crystal & case & functional & remark & rising-edge energy at 0.25 Mb in the O K-edge absorption spectrum [eV] & O K-edge XAS centroid (528–548 eV) [eV] & O K-edge XAS peak position (1st of 3 peaks) [eV] & energy of the 2nd of 3 maxima in the oxygen K-edge X-ray absorption spectrum [eV] & O K-edge XANES peak position (peak 3 of 3) [eV] \\
\hline
InGaZnO$_4$ (amorphous) & O atom (neighbours Zn at 1.90 Å (which has 4 O), Zn at 1.97 Å (5 O), In at 2.11 Å (6 O), Zn at 2.26 Å (5 O)), pristine structure from quench run 3, 1 eV line broadening, absolute energy scale set by the measured peak of ZnO & r²SCAN with half a core hole & such values missed their lab check; a learned potential made the glass & 531.70 & 538.66 & 533.8 & 537.5 & 541.2 \\